With ωB97X-D3(BJ), we obtain for gaseous Y(iPr-fmd) (name: (N,N'-diisopropylformamidinato)yttrium) an yttrium–nitrogen distance (centre to ligand) of 2.276 Å and a bond angle ∠(N–Y–N) of 60 degrees.
With PBE0-D3(BJ), we obtain for gaseous Y(NCO)3 an interatomic distance between the central yttrium atom and the nitrogen atom of the ligand of 2.138 Å, an IAO charge on the central Y of 1.54 e and a q_Bader(Y), central atom of 2.28 e.